First-principles data

initially bare amorphous HfO2, then modified (O replaced by 2 Cl: 2.5 per nm²), recoil ejection of HfCl from the surface, kick along the outward normal to the group HfCl as a whole with ligands that it shared with its neighbours, which has 3 Hf-O, 3 Hf-Cl and 1 Cl-Hf bonds to the surface and whose Hf lies 3.63 Å below the highest atom, 1.19 nm² cell at 0 K
functional: RPBE on r2SCAN geometries
remark: not checked against measurements; a learned potential made the glass
energy to remove a neutral HfCl fragment to infinity without any relaxation: 16.76 eV